DFT results

With r²SCAN ΔSCF on r²SCAN+rVV10 geometries, we obtain for a Cl atom (bonded to Hf, and to Si of the surface; one of 2 alike) of intact adsorbed HfCl4 on Si0.5Ge0.5(100)-p(2×2) (clean, asymmetric-dimer model) (surface coverage 0.82 nm⁻²) (remark: its lab check passed, but had no case like this; one random arrangement of the alloy) an EB(Cl 2p3/2) (adsorbate-free surface E_vac = 0, calibrated to one experimental line) of 204.74 eV.
Calculations on a Cl atom (bonded to Si; accepting an H bond from O; one of 2 alike) of intact adsorbed SiCl4 on AlN(0001) with 0.75 ML OH and 0.25 ML H2O together capping every top Al atom (surface coverage 1.00 nm⁻²) with PBEsol ΔSCF on r²SCAN+rVV10 geometries (remark: its lab check passed, but had no case like this; the slab has an unscreened polarization field; the surface is metastable, as it has a lower form; partly dissociated, with a bond stretched by over 18%; the slab's own field lowers the top's lines by roughly 0.55 eV against the substrate's; a bond of the surface opens) yield an EB(Cl 2p3/2) (adsorbate-free surface E_vac = 0, calibrated to one experimental line) of 204.20 eV.
Calculations on a Cl atom (bonded to Al) of intact adsorbed AlCl3 on hydroxylated wz-ZnO(0001) (5.6 μ-OH nm⁻²) (surface coverage 0.92 nm⁻²) with PBEsol ΔSCF on r²SCAN+rVV10 geometries (remark: its lab check passed, but had no case like this; the slab has an unscreened polarization field; partly dissociated, with a bond stretched by over 18%; the slab's own field lowers the top's lines by roughly 0.2 eV against the substrate's; at best metastable, as a reacted form is lower; a bond of the surface opens) yield an EB(Cl 2p3/2) (adsorbate-free surface E_vac = 0, calibrated to one experimental line) of 201.83 eV.
With HSE06 ΔSCF on r²SCAN+rVV10 geometries, we obtain for a Cl atom (bonded to Hf of the surface) of reacted SiMe3Cl (split into C3H9Si (on O) and Cl (on Hf)) on bare a-HfO2 (surface coverage 0.84 nm⁻²) (remark: its lab check passed, but had no case like this; one small patch, and a learned potential made the glass; other products may be lower) an EB(Cl 2p3/2) (adsorbate-free surface E_vac = 0, calibrated to one experimental line) of 203.58 eV.